Computed values

bare TiN(100) slab, HfCl4 adsorbed on a full inhibitor layer of acetylacetone (enol) (bound by Hacac → C5H7O2* + ½ H2; 3.4 per nm²), less one molecule per cell,, 1.78 nm² supercell
functional: rev-vdW-DF2//r2SCAN+rVV10
remark: not checked against measurements; it binds more strongly between the inhibitors
ΔE_ads for the molecularly adsorbed state (negative = stable): -0.32 eV